DFT results

Zn0.55Ge0.3W0.15O1.6 glass; r2SCAN+rVV10 (remark: a learned potential made the glass); mass per unit volume 5.404 g/cm^3; elastic modulus (E) 72.0 GPa; ⟨CN_cation⟩ 4.43; mean bond length ⟨d⟩ 1.899 Å; energy of formation from the elements -1.80 eV atom⁻¹
As0.4Se0.35Sb0.25 glass; r2SCAN+rVV10 (remark: a learned potential made the glass); mass per unit volume 5.069 g/cm^3; elastic modulus (E) 22.8 GPa; CN_avg 2.69; mean bond length ⟨d⟩ 2.576 Å; energy of formation from the elements -0.0224 eV atom⁻¹
amorphous Zr95Hf5 oxide; r2SCAN+rVV10 (remark: a learned potential made the glass); mass per unit volume 5.750 g/cm^3; elastic modulus (E) 143 GPa; ⟨CN_cation⟩ 6.60; mean bond length ⟨d⟩ 2.133 Å; energy of formation from the elements -3.66 eV atom⁻¹
W0.32Ni0.25P0.25B0.18 glass; r2SCAN meta-GGA (remark: a learned potential made the glass); mass per unit volume 10.97 g/cm^3; CN_avg 9.95; mean bond length ⟨d⟩ 2.501 Å; energy of formation from the elements -0.0968 eV atom⁻¹
Fe0.6Al0.19B0.14Si0.07 glass; r2SCAN meta-GGA (remark: a learned potential made the glass); mass per unit volume 6.128 g/cm^3; CN_avg 12.2; mean bond length ⟨d⟩ 2.524 Å; energy of formation from the elements -0.0608 eV atom⁻¹
Si0.7Ge0.18B0.12O1.94 glass; r2SCAN+rVV10 (remark: a learned potential made the glass); mass per unit volume 2.536 g/cm^3; elastic modulus (E) 61.3 GPa; ⟨CN_cation⟩ 3.89; mean bond length ⟨d⟩ 1.621 Å; energy of formation from the elements -2.67 eV atom⁻¹
amorphous Zn63W20Si17 oxide; r2SCAN+rVV10 (remark: a learned potential made the glass); mass per unit volume 5.337 g/cm^3; elastic modulus (E) 67.9 GPa; ⟨CN_cation⟩ 4.45; mean bond length ⟨d⟩ 1.900 Å; energy of formation from the elements -2.07 eV atom⁻¹
silicon aluminum oxynitride glass (Si0.69Al0.31O1.365N0.32); r2SCAN+rVV10 (remark: a learned potential made the glass); mass per unit volume 2.575 g/cm^3; elastic modulus (E) 112 GPa; ⟨CN_cation⟩ 4.04; mean bond length ⟨d⟩ 1.696 Å; energy of formation from the elements -2.59 eV atom⁻¹
Al0.76Hf0.19La0.05Ox glass; r2SCAN+rVV10 (remark: a learned potential made the glass); mass per unit volume 4.849 g/cm^3; elastic modulus (E) 152 GPa; ⟨CN_cation⟩ 5.04; mean bond length ⟨d⟩ 1.940 Å; energy of formation from the elements -3.36 eV atom⁻¹
amorphous Co45Fe23Hf16Nb16; r2SCAN meta-GGA (remark: a learned potential made the glass); mass per unit volume 9.960 g/cm^3; CN_avg 12.5; mean bond length ⟨d⟩ 2.702 Å; energy of formation from the elements 0.00520 eV atom⁻¹
Te0.57Ge0.18Sb0.15Ga0.1 glass; r2SCAN+rVV10 (remark: a learned potential made the glass); mass per unit volume 5.562 g/cm^3; elastic modulus (E) 25.0 GPa; CN_avg 2.88; mean bond length ⟨d⟩ 2.750 Å; energy of formation from the elements -0.0499 eV atom⁻¹
Sb0.51Te0.49 glass; r2SCAN+rVV10 (remark: a learned potential made the glass); mass per unit volume 5.916 g/cm^3; elastic modulus (E) 24.2 GPa; CN_avg 2.75; mean bond length ⟨d⟩ 2.905 Å; energy of formation from the elements 0.0262 eV atom⁻¹
amorphous Fe72B20C8; r2SCAN meta-GGA (remark: a learned potential made the glass); mass per unit volume 7.187 g/cm^3; CN_avg 11.7; mean bond length ⟨d⟩ 2.421 Å; energy of formation from the elements 0.0760 eV atom⁻¹
Ta0.62Ti0.38O2.31 glass; r2SCAN+rVV10 (remark: a learned potential made the glass); mass per unit volume 6.415 g/cm^3; elastic modulus (E) 93.4 GPa; ⟨CN_cation⟩ 5.52; mean bond length ⟨d⟩ 1.935 Å; energy of formation from the elements -3.11 eV atom⁻¹
S0.41Ge0.35As0.24 glass; a learned potential; density (d) 3.697 g/cm^3; number density of atoms 39.37 atoms/nm³; ⟨CN⟩ 2.911
amorphous Si48Al32B20 oxide; r2SCAN+rVV10 (remark: a learned potential made the glass); mass per unit volume 2.329 g/cm^3; elastic modulus (E) 71.7 GPa; ⟨CN_cation⟩ 3.87; mean bond length ⟨d⟩ 1.631 Å; energy of formation from the elements -2.92 eV atom⁻¹
silicon oxynitride glass (SiO0.938N0.708); r2SCAN+rVV10 (remark: a learned potential made the glass); mass per unit volume 2.650 g/cm^3; elastic modulus (E) 144 GPa; ⟨CN_cation⟩ 3.98; mean bond length ⟨d⟩ 1.685 Å; energy of formation from the elements -2.02 eV atom⁻¹
Hf0.52Lu0.43Zr0.05O1.78 glass; r2SCAN+rVV10 (remark: a learned potential made the glass); mass per unit volume 9.119 g/cm^3; elastic modulus (E) 139 GPa; ⟨CN_cation⟩ 6.24; mean bond length ⟨d⟩ 2.165 Å; energy of formation from the elements -3.75 eV atom⁻¹
Fe0.78B0.12Co0.1 glass; r2SCAN meta-GGA (remark: a learned potential made the glass); mass per unit volume 7.580 g/cm^3; CN_avg 12.4; mean bond length ⟨d⟩ 2.516 Å; energy of formation from the elements 0.0579 eV atom⁻¹
Sb0.45Se0.3Ge0.25 glass; r2SCAN+rVV10 (remark: a learned potential made the glass); mass per unit volume 5.520 g/cm^3; elastic modulus (E) 32.0 GPa; CN_avg 3.05; mean bond length ⟨d⟩ 2.666 Å; energy of formation from the elements -0.00785 eV atom⁻¹
silicon magnesium oxynitride glass (Si0.78Mg0.22O0.985N0.53); r2SCAN+rVV10 (remark: a learned potential made the glass); mass per unit volume 2.774 g/cm^3; elastic modulus (E) 131 GPa; ⟨CN_cation⟩ 4.22; mean bond length ⟨d⟩ 1.780 Å; energy of formation from the elements -2.24 eV atom⁻¹
silicon yttrium lanthanum oxynitride glass (Si0.5Y0.4La0.1O0.875N0.583); r2SCAN+rVV10 (remark: a learned potential made the glass); mass per unit volume 4.329 g/cm^3; elastic modulus (E) 114 GPa; ⟨CN_cation⟩ 5.21; mean bond length ⟨d⟩ 2.122 Å; energy of formation from the elements -2.63 eV atom⁻¹
silicon magnesium oxynitride glass (Si0.7Mg0.3O0.696N0.669); r2SCAN+rVV10 (remark: a learned potential made the glass); mass per unit volume 2.876 g/cm^3; elastic modulus (E) 158 GPa; ⟨CN_cation⟩ 4.23; mean bond length ⟨d⟩ 1.829 Å; energy of formation from the elements -2.01 eV atom⁻¹
amorphous Si54La40B6 oxide; r2SCAN+rVV10 (remark: a learned potential made the glass); mass per unit volume 4.246 g/cm^3; elastic modulus (E) 70.9 GPa; ⟨CN_cation⟩ 5.27; mean bond length ⟨d⟩ 2.112 Å; energy of formation from the elements -3.30 eV atom⁻¹
Se0.85Ge0.15 glass; r2SCAN+rVV10 (remark: a learned potential made the glass); mass per unit volume 4.236 g/cm^3; elastic modulus (E) 14.0 GPa; CN_avg 2.30; mean bond length ⟨d⟩ 2.373 Å; energy of formation from the elements -0.0452 eV atom⁻¹
silicon aluminum oxynitride glass (Si0.95Al0.05O0.067N1.272); r2SCAN+rVV10 (remark: a learned potential made the glass); mass per unit volume 3.051 g/cm^3; elastic modulus (E) 257 GPa; ⟨CN_cation⟩ 4.04; mean bond length ⟨d⟩ 1.744 Å; energy of formation from the elements -1.16 eV atom⁻¹
Si0.8B0.15Ca0.05Ox glass; r2SCAN+rVV10 (remark: a learned potential made the glass); mass per unit volume 2.287 g/cm^3; elastic modulus (E) 61.4 GPa; ⟨CN_cation⟩ 3.94; mean bond length ⟨d⟩ 1.645 Å; energy of formation from the elements -2.92 eV atom⁻¹
amorphous Sb28Ge20S47Te5; r2SCAN+rVV10 (remark: a learned potential made the glass); mass per unit volume 4.159 g/cm^3; elastic modulus (E) 23.7 GPa; CN_avg 2.73; mean bond length ⟨d⟩ 2.480 Å; energy of formation from the elements -0.154 eV atom⁻¹
S0.4Ge0.35Ga0.15Si0.1 glass; a learned potential; density (d) 3.580 g/cm^3; number density of atoms 41.86 atoms/nm³; ⟨CN⟩ 3.302
B0.43Si0.32Ba0.25O1.54 glass; r2SCAN+rVV10 (remark: a learned potential made the glass); mass per unit volume 3.355 g/cm^3; elastic modulus (E) 51.4 GPa; ⟨CN_cation⟩ 4.58; mean bond length ⟨d⟩ 2.065 Å; energy of formation from the elements -2.91 eV atom⁻¹
Se0.76Ge0.18Si0.06 glass; a learned potential; density (d) 3.737 g/cm^3; number density of atoms 30.10 atoms/nm³; ⟨CN⟩ 2.483
Si0.94Al0.06Ox glass; r2SCAN+rVV10 (remark: a learned potential made the glass); mass per unit volume 2.229 g/cm^3; elastic modulus (E) 72.4 GPa; ⟨CN_cation⟩ 4.00; mean bond length ⟨d⟩ 1.627 Å; energy of formation from the elements -2.96 eV atom⁻¹